Simulation summary

We ran r2SCAN on Pd6AuBi (space group P4/mmm) and found that its σ$_{abs}$/V for a small spherical nanoparticle in water at λ = 400–700 nm is 15 μm²/μm³ and its σ$_{abs}$/V for a small spherical nanoparticle in water at λ = 700–1350 nm is 4.0 μm²/μm³.
We ran r2SCAN+rVV10 on Ag1 Co1 Te2 (space group #166) and found that its σ$_{abs}$/V for a small spherical nanoparticle in water at λ = 400–700 nm is 13 μm²/μm³ and its σ$_{abs}$/V for a small spherical nanoparticle in water at λ = 700–1350 nm is 4.1 μm²/μm³.